Computed values

Formula; Case; Functional; Remark; Stable charge with the Fermi level at the VBM of Si0.5Ge0.5 [e]; Stable charge with the Fermi level at the CBM of Si0.5Ge0.5 [e]
Si₂Ge≡Ge• centre near the SiO2/relaxed Si0.5Ge0.5(001) interface; 0.5 Å into the Si0.5Ge0.5 from interface 2; HISS; "one site in one model; shallow levels aren't counted"; 0.00; -1
V_Si near the interface of Si0.5Ge0.5 grown pseudomorphically on Si(001); 3.4 Å into the Si from interface 1, at a site bonded to 4 Si; r2SCAN; "one site in one model; shallow levels aren't counted; the defect moves or rebonds away from this site"; 0.00; -2